First-principles data

crystal & symmetry & functional & remark & ratio of the largest to the smallest principal lattice thermal conductivity at room temperature in r2SCAN with a Hubbard U correction & lowest directional κ$_{L}$ at room temperature (r²SCAN+U) [W/mK] & Tr(κ$_{ph}$)/3 at room temperature from the phonon Boltzmann equation at the r2SCAN+U level [W/mK] \\
\hline
ScCrAsO$_{6}$ & Cc & Boltzmann equation in r2SCAN+U & without scattering by spins & 1.55 & 7.97 & 10.75 \\
pyrophanite (MnTiO3) & R-3 & Boltzmann equation in r2SCAN+U & without scattering by spins & 1.2 & 7.23 & 8.19 \\
FeB$_{2}$O$_{4}$ & P-1 & Boltzmann equation in r2SCAN+U & without scattering by spins & 2.26 & 8.27 & 13.12 \\
LiNi$_{3}$AlO$_{5}$ & C2/m & Boltzmann equation in r2SCAN+U & without scattering by spins & 1.48 & 8.96 & 11.14 \\
Ba$_{2}$SrCoV$_{2}$F$_{14}$ & C2/c & Boltzmann equation in r2SCAN+U & without scattering by spins & 1.25 & 0.90 & 1.03 \\
Li2TiV2O6 & C2/m & Boltzmann equation in r2SCAN+U & without scattering by spins & 4.71 & 2.06 & 6.79 \\